With DFT-PBE, we obtain for Mg₂TiGeO₆ [R3] a calculated widest gap near the Fermi level of 3.188 eV and a calculated gap between filled and empty levels of 3.188 eV.

Calculations on a substitutional Au impurity at the Zn site (Au_Zn) in Mg₂ZnO₃ [P-3m1] (1 out of 4) with PBEsol+D3(BJ) yield a net spin moment of the cell of 0.994 μB and a largest spin moment on one atom of 0.484 μB.

Calculations on a substitutional P impurity at the O site (P_O) (site 2 of 2) in HfTiSi₂O₈ [I-4m2] (1 out of 24) with DFT (LDA) yield a net spin moment of the cell of 1 μB and a largest spin moment on one atom of 0.318 μB.

Calculations on the (11-20) surface of Sn3SeTe2 [P-3m1] (8.7 Å film) with HSE06@PBE yield a calculated smallest direct gap of 0.958 eV.

Calculations on Ga₃AsBi₂ [Cm] with DFT-PBE yield a density of states within about 0.4 eV of the Fermi level of 0.068 states/eV per atom.

With PW91, we obtain for Sr substituting for Ba in KBa2AsBr2 [Amm2] (1 in 8) (remark: doubtful: it includes the strain energy of another functional's geometry) a substitution energy of 0.12 eV.

With DFT-r2SCAN, we obtain for a (001)-oriented slab of Ag (approx. thickness 12 Å, Au instead of the outermost Ag) a density of states within about 0.2 eV of the Fermi level of 0.243 states/eV per atom.

With DFT-PBE, we obtain for the (11-20) surface of CdZnS2 [P3m1] (5.9 Å film) an ionization potential of 6.14 eV.

Calculations on a substitutional C impurity at the Ge site (C_Ge) (site 5 of 6) in SnSi₅Ge₆ [P3m1] (4.17% C-doped) with DFT-PBE yield a lattice constant a of 3.992 Å, a lattice constant c of 19.59 Å, a mean distance from the doped site to its 4 nearest neighbours of 2.063 Å and a change in volume per atom of -2.863 %.

With WC, we obtain for the (0 1 0) face of ordered NiGe₀.₅Si₀.₅ [P2₁/m] (3.4 Å thick film) (remark: doubtful: it includes the strain energy of another functional's geometry) a surface energy of 1.75 J/m².

Calculations on a (11-20) film of MgZn4S5 (about 8 Å thick (on the ordered crystal's own axes), with Te for the outermost S) with DFT-PBE yield an ionization potential of 5.58 eV.

Calculations on the (1 0 0) face of Ag₂Se [Cmcm] (4.6 Å thick film) with HSE06@PBE yield an ionization potential of 6.24 eV.